First-principles data

With DFT-PBEsol, we obtain for rhombohedral KLaTe2 [R-3m, rhombohedral] a lowest optical phonon frequency at Γ (imaginary shown as negative) of 87.89 1/cm, a mean κ_lat (T = 300 K) of 2.285 W/m·K, a lattice thermal conductivity κ_⊥ (normal to c) at room temperature of 2.749 W/m·K, a c-axis κ_lat at room temperature of 1.357 W/m·K and an average κ_L at room temperature (isotopically pure) of 2.319 W/m·K. Calculations on orthorhombic CsLi2Sb [Amm2, orthorhombic] with LMBJ (remark: doubtful) yield a directional harmonic mean hole mass ⟨1/m_h*⟩⁻¹ of 0.517 mₑ. Calculations on monoclinic BeZnHgTe3 [Cc, monoclinic] with DFT-PBEsol (remark: doubtful) yield an orientationally averaged electronic relative permittivity ε_r,∞ of 10.22 and a long-wavelength index of refraction (isotropic average) of 3.197. With WC, we obtain for LuGaF6 [R-3] (remark: without LO-TO splitting) a highest phonon wavenumber at q = 0 (without LO–TO splitting) of 613 1/cm. With DFT-PBEsol, we obtain for cubic Ra2LaRuO6 [Fm-3m, cubic] (remark: not the ground state) a lowest optical phonon frequency at Γ (imaginary shown as negative) of 30.23 1/cm. With DFT-HSE06, we obtain for rhombohedral Mg2Zn5Se7 [R3m, rhombohedral] a computed smallest valence-to-conduction band gap at the same k-point of 2.587 eV. With DFT-HSE06, we obtain for triclinic Sn2Ge2RuP4 [P1, triclinic] a ΔE_f of -0.2 eV atom⁻¹. With DFT-r2SCAN, we obtain for NaLa2TaO6 [P21/c] a computed bandgap of 4.5 eV. With r2SCANh, we obtain for trigonal MgCd2S3 [P-3m1, trigonal] a computed bandgap of 2.0 eV. Calculations on hexagonal Ca3Sr3As4P2 [P-62m, hexagonal] with MACE-MPA-0 (machine-learned potential) yield a V/N of 28 A^3/atom. With Hartree-Fock, we obtain for rhombohedral CdZn2In2O6 [R3m, rhombohedral] a lowest optical phonon frequency at Γ (imaginary shown as negative) of 52.15 1/cm. Calculations on orthorhombic Sc2HfN [Immm, orthorhombic] with DFT-HSE06 yield a DOS within ~0.2 eV of E_F of 0.466 states/eV per atom and a Fermi velocity averaged over the Fermi surface of 3.901 10⁵ m/s. Calculations on orthorhombic In2Al2NP3 [Pmm2, orthorhombic] ([010] axis strained uniaxially by -3%) with DFT-HSE06 yield a lowest optical phonon frequency at Γ (imaginary shown as negative) of 67.39 1/cm. With r2SCAN+SOC, we obtain for D03 Fe3Ga [Fm-3m] a magnetic moment per atom of 1.9 μB/atom. Calculations on In4GaP3Sb2 [Imm2] with GW (G₀W₀@r2SCAN) yield a computed smallest valence-to-conduction band gap at the same k-point of 0.479 eV. Calculations on tetragonal MgYSn2 [P4/mmm, tetragonal] with HISS yield a bulk modulus K of 61 GPa. With DFT-r2SCAN, we obtain for orthorhombic MgCdAs4 [P2221, orthorhombic] (2:2 superlattice) an average distance d_avg from Mg to the 4 nearest atoms of 2.677 angstrom. With DFT-PBEsol, we obtain for tetragonal CsKIn2Pb2 [P4mm, tetragonal] (sheared by +1.12% between the [100] and [001] axes) (remark: doubtful) a DOS within ~0.2 eV of E_F of 0.167 states/eV per atom. Calculations on tetragonal Ru2CoAl3 [P4/mmm, tetragonal] with DFT-HSE06 yield a computed bandgap of 0.0 eV. Calculations on monoclinic BiTeS [C2/m, monoclinic] with DFT-PBEsol (remark: without LO-TO splitting) yield a highest phonon wavenumber at q = 0 (without LO–TO splitting) of 187 1/cm. Calculations on Zn3CdS4 [Pm-3m] with r2SCAN+D4 yield a DOS within ~0.4 eV of E_F of 0.127 states/eV per atom. With PET-OMAD-S+D3(BJ) (machine-learned potential), we obtain for SrSb2SnO6 [R3] (+4.5% uniaxial strain along [0001], other dimensions held) (remark: doubtful: it relaxed to a cell whose proportions differ from the given one's by over 8%) a total energy per atom referenced to zero strain of 3.783 meV per atom and an applied uniaxial stress (σ > 0 for tension) of 0.755 GPa. With DFT-r2SCAN, we obtain for tetragonal MgAl2Se4 [I422, tetragonal] a computed smallest valence-to-conduction band gap at the same k-point of 1.410 eV. With DFT-r2SCAN, we obtain for Rb3AuCl2 [I4/mmm] (remark: without LO-TO splitting) a highest phonon wavenumber at q = 0 (without LO–TO splitting) of 127 1/cm. Calculations on rhombohedral CoPt [R-3m, rhombohedral] (constrained to the RhPt lattice) with optB86b-vdW yield a magnetic moment per atom of 1.0 μB/atom. Measurements on unstrained CoPt (tetragonal, P4/mmm) find a saturation moment per atom of 1.18 μB (low temperature). With DFT-r2SCAN, we obtain for hexagonal CuAlBi [P63mc, hexagonal] a density of 7.694 g/cm^3, a ⟨d_NN⟩ of 2.592 angstrom, a cell parameter a of 4.251 angstrom, a lattice parameter c of 8.260 angstrom and a mean bond length between the Al site and its 3 nearest neighbours of 2.509 angstrom. With DFT-HSE06, we obtain for orthorhombic YAuAl2 [Cmcm, orthorhombic] a DOS within ~0.2 eV of E_F of 0.251 states/eV per atom. With DFT-PBEsol, we obtain for CdZn3Se3Te [P3m1] (remark: without LO-TO splitting) a highest phonon wavenumber at q = 0 (without LO–TO splitting) of 227 1/cm. Calculations on tetragonal K2AlInTe4 [I-42m, tetragonal] with DFT-HSE06 yield a C13 of 6.64 GPa, a C33 of 57.87 GPa, a C44 of 9.04 GPa, a ν (Hill average) of 0.246, an aggregate compressional wave velocity V_P of 2.695 km s⁻¹ and a v_t (polycrystal) of 1.564 km s⁻¹. With PET-OMAD-S (machine-learned potential), we obtain for monoclinic WVN [P2/m, monoclinic] a ΔE_f of -0.6 eV atom⁻¹. With DFT-r2SCAN, we obtain for Cd5S2Se3 [R3m] a lowest optical phonon frequency at Γ (imaginary shown as negative) of 24.90 1/cm. Calculations on CuAu-ordered GaAlN2 (sheared by +2.25% between the [100] and [001] axes) with DFT-PBEsol yield a total energy per atom referenced to zero strain of 2.800 meV per atom and a τ of 3.645 GPa.